DFT results

KCuTe2 in I-4m2; r2SCAN+rVV10; magnetization M 0.00 μ_B/atom
orthorhombic Ca3H2Si in #63; r2SCAN+rVV10; magnetization M 0.00 μ_B/atom
cubic GeH6Rb2 in #225; r²SCAN; magnetization M 0.00 μ_B/atom
NaCl-type STh; r²SCAN; magnetization M 0.00 μ_B/atom
SbBrCl4 in Pmmn; r2SCAN+D4; magnetization M 0.00 μ_B/atom
orthorhombic CeF2O in #62; r²SCAN; magnetization M 0.00 μ_B/atom
tetragonal thulium gold nitride (Tm5AuN3) in #123; r²SCAN (remark: 4f moments left out); magnetization M 0.00 μ_B/atom
orthorhombic lithium zinc indium silicide (Li3ZnInSi2) in #24; r2SCAN+rVV10; magnetization M 0.00 μ_B/atom
orthorhombic Br2NV in #44; r2SCAN+rVV10; magnetization M 0.00 μ_B/atom
trigonal lithium cobalt palladium fluoride (LiCoPdF6) in #163; r²SCAN; magnetization M 0.22 μ_B/atom
monoclinic NaZn(CO3)(OH) in #7; r2SCAN+rVV10; magnetization M 0.00 μ_B/atom
tetragonal cobalt iodide (CoI2) in #115; r2SCAN+rVV10; magnetization M 0.00 μ_B/atom
rhombohedral rubidium lithium molybdenum chloride (Rb2LiMoCl6) in #166; r2SCAN+U+rVV10; magnetization M 0.00 μ_B/atom
tetragonal rubidium bromide (RbBr5) in #139; r2SCAN+rVV10; magnetization M 0.00 μ_B/atom
tetragonal Pt2NiGa intermetallic in #139; r²SCAN; magnetization M 0.00 μ_B/atom
triclinic rubidium copper iron fluoride (RbCuFeF6) in #1; r²SCAN; magnetization M 0.00 μ_B/atom
Ca2LaPbN in P4/mmm; PBE; magnetization M 0.00 μ_B/atom
tetragonal potassium silver carbide (KAgC2) in #123; r²SCAN; magnetization M 0.00 μ_B/atom
tetragonal BrEu2F2I in #99; r2SCAN+rVV10 (remark: the magnetic order is undecided); magnetization M 2.33 μ_B/atom
tetragonal potassium rhodium arsenide (KRh2As2) in #139; r2SCAN+rVV10; magnetization M 0.00 μ_B/atom
cubic Ti2FeOs intermetallic in #225; r²SCAN; magnetization M 0.00 μ_B/atom
tetragonal cesium sodium selenide (CsNaSe) in #129; HSE06; magnetization M 0.00 μ_B/atom
FeBrCl2 in C2/c; r2SCAN+U+rVV10; magnetization M 0.00 μ_B/atom
hexagonal LaPdHg intermetallic in #189; r²SCAN; magnetization M 0.00 μ_B/atom